Calculated properties

Crystal  Symmetry  Theory  Compression modulus [GPa]
Al1 Cu1 Ni1 Zr1  F-43m  PBEsol  155
Mo1 Rh1  P4/mmm  r²SCAN  291